Calculated properties

* tetragonal La9Mg5Al2 (#123): DFT (r2SCAN) net magnetization 0.0 μB/atom
* tetragonal MnNiP (#123): r²SCAN+rVV10 mass density 5.23 g cm⁻³, cohesion energy 3.95 eV atom⁻¹, N(EF) 0.52 per eV per atom
* SrI2 (Pbcn): r²SCAN with spin-orbit coupling VBM spin splitting (r2SCAN) 0.000 meV, αR (VBM, r2SCAN) 0.00 eV Å, CBM spin splitting (r2SCAN) 0.000 meV, r2SCAN Rashba coefficient αR at the CBM 0.00 eV Å, ΔE_valley (VBM, r2SCAN) 0.000 meV
* K2ThBi2 (R-3m): r²SCAN+rVV10 net magnetization 0.0 μB/atom
* tetragonal MgZrIn3 (#123): DFT (r2SCAN) formation energy -0.3 eV atom⁻¹
* monoclinic ThI3Cl (#14): r²SCAN+rVV10 mass density 5.64 g cm⁻³, decomposition energy ΔEd (compound minus competing phases) -6 meV per atom, cohesion energy 4.11 eV atom⁻¹
* VS2Br2 (P-1): r²SCAN+rVV10 net magnetization 0.0 μB/atom
* trigonal Mn4NI5 (#157): r²SCAN+U+rVV10 net magnetization 0.0 μB/atom
* monoclinic Y(AsF6)F2 (#10): DFT (PBE) net magnetization 0.0 μB/atom
* orthorhombic CsAl2F7 (#63), compare: mixture: PBEsol against the same mixture ΔE vs. competing-phase mixture (PBEsol) 7 meV per atom
* orthorhombic LiNiVO4 (#63), element: Li: the removal of an element (r²SCAN+U, with a rival that only a learned potential relaxed), in part estimated by learned potentials decomposition energy after full lithium extraction (negative if stable) 118 meV per atom, hull distance of the fully Li-depleted structure 118 meV per atom
* tetragonal CaYF5 (#123): hybrid DFT (HSE06) calculated energy gap 8.1 eV